Calculations on In3NaF6 in Fm-3m with r2SCAN yield an electron density of states mass of 1.2 m_e, an effective density of conduction states at 300 K of 3.5e+19 per cm³, a distance to the next conduction band of 1.12 eV, a hole mass of 2.0 m_e, a hole density of states mass of 4.8 m_e and an effective density of valence states at 300 K of 2.6e+20 per cm³.
With r2SCAN, we obtain for LaAc(BO3)2 in C2/c an electron density of states mass of 0.89 m_e, an effective density of conduction states at 300 K of 2.1e+19 per cm³, a distance to the next conduction band of 0.01 eV, a hole mass of 2.4 m_e, a hole density of states mass of 3.1 m_e and an effective density of valence states at 300 K of 1.3e+20 per cm³.
With r2SCAN, we obtain for AuNdO3 in Pbcm an electron density of states mass of 8.3 m_e, an effective density of conduction states at 300 K of 6e+20 per cm³, a distance to the next conduction band of 0.00 eV, a hole mass of 1.7 m_e, a hole density of states mass of 3.6 m_e and an effective density of valence states at 300 K of 1.7e+20 per cm³.
Calculations on AcB3H12 in Fm-3c with r2SCAN yield an electron density of states mass of 3.3 m_e, an effective density of conduction states at 300 K of 1.5e+20 per cm³, a distance to the next conduction band of 0.00 eV, a hole mass of 1.3 m_e, a hole density of states mass of 6.0 m_e and an effective density of valence states at 300 K of 3.7e+20 per cm³.
With r2SCAN+rVV10, we obtain for TiZnBi2O6 in P4mm an electron density of states mass of 0.42 m_e, an effective density of conduction states at 300 K of 6.8e+18 per cm³, a distance to the next conduction band of 0.17 eV, a hole mass of 1.2 m_e, a hole density of states mass of 2.4 m_e and an effective density of valence states at 300 K of 9.2e+19 per cm³.
Calculations on Mn3SrTl4F12 in Im-3m with r2SCAN+U yield an electron density of states mass of 0.55 m_e, an effective density of conduction states at 300 K of 1e+19 per cm³, a distance to the next conduction band of its spin of 0.14 eV, a hole mass of 5.0 m_e, a hole density of states mass of 11 m_e and an effective density of valence states at 300 K of 8.9e+20 per cm³.
Calculations on ordered BeTe0.5Se0.5 in P-4m2 with r2SCAN yield an electron density of states mass of 0.36 m_e, an effective density of conduction states at 300 K of 5.4e+18 per cm³, a distance to the next conduction band of 1.27 eV, a hole mass of 0.40 m_e, a hole density of states mass of 1.1 m_e and an effective density of valence states at 300 K of 2.7e+19 per cm³.
Calculations on V4SiSe4S4 in F-43m with r2SCAN yield an electron density of states mass of 1.0 m_e, an effective density of conduction states at 300 K of 2.6e+19 per cm³, a distance to the next conduction band of its spin of 0.35 eV, a hole mass of 6.1 m_e, a hole density of states mass of 9.3 m_e and an effective density of valence states at 300 K of 7.1e+20 per cm³.
With r2SCAN+rVV10, we obtain for InScSe2 in R-3m an electron density of states mass of 2.6 m_e, an effective density of conduction states at 300 K of 1e+20 per cm³, a distance to the next conduction band of 0.03 eV, a hole mass of 0.21 m_e, a hole density of states mass of 0.26 m_e and an effective density of valence states at 300 K of 3.3e+18 per cm³.
With r2SCAN+rVV10, we obtain for AuLiI2 in R-3m an electron density of states mass of 0.60 m_e, an effective density of conduction states at 300 K of 1.2e+19 per cm³, a distance to the next conduction band of 2.64 eV, a hole mass of 1.0 m_e, a hole density of states mass of 3.9 m_e and an effective density of valence states at 300 K of 2e+20 per cm³.
With r2SCAN, we obtain for MoCaSrBaO6 in F-43m an electron density of states mass of 2.5 m_e, an effective density of conduction states at 300 K of 9.9e+19 per cm³, a distance to the next conduction band of 0.76 eV, a hole mass of 2.4 m_e, a hole density of states mass of 7.3 m_e and an effective density of valence states at 300 K of 4.9e+20 per cm³.
With r2SCAN+rVV10, we obtain for ErNaK2Cl6 in P2_1/c an electron density of states mass of 11 m_e, an effective density of conduction states at 300 K of 8.8e+20 per cm³, a distance to the next conduction band of 0.00 eV, a hole mass of 18 m_e, a hole density of states mass of 20 m_e and an effective density of valence states at 300 K of 2.2e+21 per cm³.
Calculations on Cs3Ce2BiSe6 in C2/m with r2SCAN+rVV10 yield an electron density of states mass of 13 m_e, an effective density of conduction states at 300 K of 1.1e+21 per cm³, a distance to the next conduction band of its spin of 0.00 eV, a distance to the conduction bottom of the other spin of 0.28 eV, a hole density of states mass of 15 m_e and an effective density of valence states at 300 K of 1.5e+21 per cm³.
With r2SCAN+rVV10, we obtain for PuY2Tl3Te6 in C2/m an electron density of states mass of 10 m_e, an effective density of conduction states at 300 K of 8.4e+20 per cm³, a distance to the next conduction band of its spin of 0.03 eV, a hole mass of 0.43 m_e, a hole density of states mass of 0.45 m_e and an effective density of valence states at 300 K of 7.4e+18 per cm³.
With r2SCAN+rVV10, we obtain for CuYBaTe3 in Cmcm an electron density of states mass of 0.58 m_e, an effective density of conduction states at 300 K of 1.1e+19 per cm³, a distance to the next conduction band of 0.39 eV, a hole mass of 0.47 m_e, a hole density of states mass of 0.53 m_e and an effective density of valence states at 300 K of 9.7e+18 per cm³.
With r2SCAN, we obtain for Au2ThP2 in P-3m1 an electron density of states mass of 1.5 m_e, an effective density of conduction states at 300 K of 4.5e+19 per cm³, a distance to the next conduction band of 0.15 eV, a hole mass of 0.28 m_e, a hole density of states mass of 0.65 m_e and an effective density of valence states at 300 K of 1.3e+19 per cm³.
With r2SCAN+rVV10, we obtain for C13H14N2O2 in P-1 an electron density of states mass of 5.4 m_e, an effective density of conduction states at 300 K of 3.2e+20 per cm³, a distance to the next conduction band of 0.05 eV, a hole mass of 6.4 m_e, a hole density of states mass of 4.7 m_e and an effective density of valence states at 300 K of 2.5e+20 per cm³.
Calculations on MoMnN2 in Pbcm with r2SCAN yield an electron density of states mass of 1.4 m_e, an effective density of conduction states at 300 K of 4.1e+19 per cm³, a distance to the next conduction band of its spin of 0.00 eV, a hole mass of 2.1 m_e, a hole density of states mass of 1.8 m_e and an effective density of valence states at 300 K of 6.3e+19 per cm³.
Calculations on FeCoBr6 in C2/m with r2SCAN+U+rVV10 yield an electron density of states mass of 5.2 m_e, an effective density of conduction states at 300 K of 2.9e+20 per cm³, a distance to the next conduction band of its spin of 0.00 eV, a hole mass of 3.0 m_e, a hole density of states mass of 3.7 m_e and an effective density of valence states at 300 K of 1.8e+20 per cm³.
With r2SCAN+U, we obtain for WFe3Sr4O12 in P4/mmm an electron density of states mass of 1.4 m_e, an effective density of conduction states at 300 K of 4e+19 per cm³, a distance to the next conduction band of its spin of 1.81 eV, a distance to the conduction bottom of the other spin of 0.92 eV, a hole mass of 0.80 m_e and a hole density of states mass of 2.6 m_e.
With r2SCAN, we obtain for CrBiO4Cl in C2/m an electron density of states mass of 6.1 m_e, an effective density of conduction states at 300 K of 3.8e+20 per cm³, a distance to the next conduction band of 0.20 eV, a hole mass of 2.7 m_e, a hole density of states mass of 5.4 m_e and an effective density of valence states at 300 K of 3.2e+20 per cm³.
Calculations on HgCu2K2Br6 in C2/m with r2SCAN+rVV10 yield an electron density of states mass of 0.49 m_e, an effective density of conduction states at 300 K of 8.7e+18 per cm³, a distance to the next conduction band of 3.04 eV, a hole mass of 1.5 m_e, a hole density of states mass of 2.1 m_e and an effective density of valence states at 300 K of 7.4e+19 per cm³.
With r2SCAN+rVV10, we obtain for In2ZnTe3Se in P1 an electron density of states mass of 0.17 m_e, an effective density of conduction states at 300 K of 1.7e+18 per cm³, a distance to the next conduction band of 0.57 eV, a hole mass of 0.50 m_e, a hole density of states mass of 1.0 m_e and an effective density of valence states at 300 K of 2.7e+19 per cm³.
With r2SCAN, we obtain for Cs3KSe2O6 in P-3m1 an electron density of states mass of 7.9 m_e, an effective density of conduction states at 300 K of 5.5e+20 per cm³, a distance to the next conduction band of 0.00 eV, a hole mass of 7.6 m_e, a hole density of states mass of 11 m_e and an effective density of valence states at 300 K of 9.4e+20 per cm³.